With DFT-r2SCAN, we obtain for Ra(OH)Cl in Pnma, no. 62 a density-of-states mass of conduction electrons of 0.34 m_e, an effective density of states in the conduction band at room temperature of 4.9e+18 cm^-3, an E$_{CB2}$ − E$_{CB1}$ of 0.42 eV, an effective hole mass of 4.0 m_e, an effective hole mass for density of states calculations of 5.7 m_e and an effective density of states at the valence band edge at room temperature of 3.5e+20 cm^-3.
Calculations on CaAcTcN4 in P21/m with DFT-r2SCAN yield a density-of-states mass of conduction electrons of 1.6 m_e, an effective density of states in the conduction band at room temperature of 5e+19 cm^-3, an E$_{CB2}$ − E$_{CB1}$ of 0.71 eV, an effective hole mass of 2.0 m_e, an effective hole mass for density of states calculations of 4.3 m_e and an effective density of states at the valence band edge at room temperature of 2.2e+20 cm^-3.
With r2SCAN+rVV10, we obtain for C$_{18}$H$_{14}$MnN$_{8}$O$_{4}$ in P-1, no. 2 a density-of-states mass of conduction electrons of 2.8 m_e, an effective density of states in the conduction band at room temperature of 1.2e+20 cm^-3, an E(next same-spin CB) − E(lowest CB) of 0.21 eV, an opposite-spin CB edge relative to the overall CB minimum of 0.24 eV, an effective hole mass for density of states calculations of 11 m_e and an effective density of states at the valence band edge at room temperature of 9.3e+20 cm^-3.
With r2SCAN+rVV10, we obtain for C$_{7}$H$_{10}$N$_{2}$O$_{2}$ in P-1, no. 2 a density-of-states mass of conduction electrons of 14 m_e, an effective density of states in the conduction band at room temperature of 1.3e+21 cm^-3, an E$_{CB2}$ − E$_{CB1}$ of 0.02 eV, an effective hole mass of 6.0 m_e, an effective hole mass for density of states calculations of 6.1 m_e and an effective density of states at the valence band edge at room temperature of 3.8e+20 cm^-3.
With DFT-r2SCAN, we obtain for Cu4TiS4 in I-42m a density-of-states mass of conduction electrons of 2.9 m_e, an effective density of states in the conduction band at room temperature of 1.2e+20 cm^-3, an E$_{CB2}$ − E$_{CB1}$ of 0.09 eV, an effective hole mass of 2.0 m_e, an effective hole mass for density of states calculations of 4.6 m_e and an effective density of states at the valence band edge at room temperature of 2.5e+20 cm^-3.
With r2SCAN+rVV10, we obtain for NaCuNpTe$_{3}$ in Cmcm, no. 63 a density-of-states mass of conduction electrons of 3.9 m_e, an effective density of states in the conduction band at room temperature of 1.9e+20 cm^-3, an E(next same-spin CB) − E(lowest CB) of 0.01 eV, an effective hole mass of 1.6 m_e, an effective hole mass for density of states calculations of 2.1 m_e and an effective density of states at the valence band edge at room temperature of 7.6e+19 cm^-3.
With DFT-r2SCAN, we obtain for TlBa$_{3}$IrO$_{6}$ in R-3c, no. 167 a density-of-states mass of conduction electrons of 0.83 m_e, an effective density of states in the conduction band at room temperature of 1.9e+19 cm^-3, an E$_{CB2}$ − E$_{CB1}$ of 0.12 eV, an effective hole mass of 2.6 m_e, an effective hole mass for density of states calculations of 6.0 m_e and an effective density of states at the valence band edge at room temperature of 3.7e+20 cm^-3.
With DFT-r2SCAN, we obtain for Bi2SnO5 in Pnma a density-of-states mass of conduction electrons of 1.7 m_e, an effective density of states in the conduction band at room temperature of 5.5e+19 cm^-3, an E$_{CB2}$ − E$_{CB1}$ of 0.00 eV, an effective hole mass of 3.1 m_e, an effective hole mass for density of states calculations of 5.3 m_e and an effective density of states at the valence band edge at room temperature of 3e+20 cm^-3.
Calculations on monoclinic ULa$_{2}$K$_{3}$Se$_{6}$ in C2/m, No. 12 with r2SCAN+rVV10 yield a density-of-states mass of conduction electrons of 1.5 m_e, an effective density of states in the conduction band at room temperature of 4.5e+19 cm^-3, an E(next same-spin CB) − E(lowest CB) of 0.21 eV, an effective hole mass of 32 m_e, an effective hole mass for density of states calculations of 16 m_e and an effective density of states at the valence band edge at room temperature of 1.6e+21 cm^-3.
Calculations on La$_{2}$AgAlS$_{5}$ in Cmc2$_{1}$, no. 36 with DFT-r2SCAN yield a density-of-states mass of conduction electrons of 1.8 m_e, an effective density of states in the conduction band at room temperature of 6.1e+19 cm^-3, an E$_{CB2}$ − E$_{CB1}$ of 0.19 eV, an effective hole mass of 2.0 m_e, an effective hole mass for density of states calculations of 3.5 m_e and an effective density of states at the valence band edge at room temperature of 1.6e+20 cm^-3.
With DFT-r2SCAN, we obtain for NaAmIrH$_{6}$ in F-43m, no. 216 a density-of-states mass of conduction electrons of 0.68 m_e, an effective density of states in the conduction band at room temperature of 1.4e+19 cm^-3, an E(next same-spin CB) − E(lowest CB) of 2.19 eV, an opposite-spin CB edge relative to the overall CB minimum of 0.20 eV, an effective hole mass of 32 m_e and an effective hole mass for density of states calculations of 28 m_e.
Calculations on MnAlF5 in Cmcm with r2SCAN+U yield a density-of-states mass of conduction electrons of 0.64 m_e, an effective density of states in the conduction band at room temperature of 1.3e+19 cm^-3, an E(next same-spin CB) − E(lowest CB) of 0.65 eV, an effective hole mass of 26 m_e, an effective hole mass for density of states calculations of 24 m_e and an effective density of states at the valence band edge at room temperature of 3e+21 cm^-3.